{"compound": "(001)-oriented anatase TiO2 after surface hydroxylation (4.7 × 10¹⁴ terminal OH groups/cm²)", "system": "surface Ti atom (bonded to 5 O, and to F of the adsorbate; 1.3 Å below the adsorbate-free surface's top heavy atom; one of 2 alike) beside reacted F2 (split into 2 × F (on Ti)), adsorption density 0.78 nm⁻²", "method": "r2SCAN on r2SCAN+rVV10 geometries", "remark": "the real surface's full reconstruction is left out; other products may be lower", "ground-state Bader charge of Ti [e]": 2.31, "q_Bader(Ti) with the core hole (hole charge included) [e]": 2.12, "CLS_max − CLS_min for Ti 2p3/2 over like atoms (initial state) [eV]": 0.13}